Simulation summary

- trigonal Ge2NbSiC2Sn2 (P3m1), superlattice with a 2 + 2 repeat: PET-MAD-S 1.6 (machine-learned potential) volume 19.0 Å³/atom
- orthorhombic ordered Cd0.5Mg0.25Zn0.25Te (P222_1), superlattice with a 2 + 2 repeat: PET-OMat-S (machine-learned potential) volume 34.1 Å³/atom